Calculated properties

Calculations on an unsupported 2-cation-layer (111) slab cleaved from ferroelectric o-HfO₂ (Pca21) (polar axis along c, 4 H₂O adsorbed on each surface per 45 Å² cell) with r²SCAN on r²SCAN+rVV10 geometries (remark: not checked against measurements; includes the effect of the field from its faces' net charge) yield an excess energy per surface area (mean of both faces, relative to the crystal and free H2O at 0 K) of -0.301 J/m² and an energy relative to the bulk monoclinic (P21/c) phase and free H2O at 0 K of -149.3 meV per cation.
Calculations on an unsupported 8-cation-layer (101) slab cleaved from ferroelectric o-Hf₀.₅Zr₀.₅O₂ (Pca21) (polar axis c, Hf and Zr in alternate planes, at -1.5% biaxial strain, bare, faces named by its polarization as cut) with LDA on r²SCAN+rVV10 geometries (remark: not checked against measurements; the film left that phase as it relaxed, and what it became depends on the search) yield an excess energy per surface area (mean of both faces, relative to the equally strained crystal) of 2.119 J/m², an energy relative to the bulk monoclinic (P21/c) phase without strain of 631.7 meV per cation and a vacuum level at the polarization's positive face minus that at its negative face of 0.18 eV.
Calculations on an unsupported 8-cation-layer (001) slab cleaved from ferroelectric o-ZrO₂ (Pca21) (polar c axis, 2 H₂O adsorbed on each surface per 27 Å² cell, surfaces labeled by the as-cut polarization) with one-shot HSE06 on r²SCAN+rVV10 orbitals and geometries (remark: not checked against measurements; the film left that phase as it relaxed, and what it became depends on the search) yield an excess energy per surface area (mean of both faces, relative to the crystal and free H2O at 0 K) of -0.177 J/m² and an energy relative to the bulk monoclinic (P21/c) phase and free H2O at 0 K of 25.4 meV per cation.